With LAK ΔSCF on r2SCAN geometries, we obtain for a Zn atom (neighbours O at 1.89, 1.94, 2.11 and 2.13 Å; nearest metal Ga at 2.73 Å; 3.78 Å from the defect) at an O vacancy (charge +2; the missing O was bonded to 2 Ga and 1 Zn; nearest metals Ga at 1.9 Å, Zn at 1.9 Å, Ga at 2.0 Å, Zn at 3.2 Å and Zn at 3.3 Å) in melt-quenched amorphous InGaZnO4 (quench rate 3 K/ps) (remark: not checked against measurements; a learned potential made the glass; without the cell's charged background, about 0.2 eV higher per unit of positive charge) a Zn 2p binding energy relative to the average for zinc in the defect-free film of 0.78 eV.